Formula; Symmetry; Case; Method; Substitution energy [eV]
H1 In1 O2; P213; substitutional Pb on the In site, on 1 of 8 sublattice sites; r2SCAN+rVV10; 2.64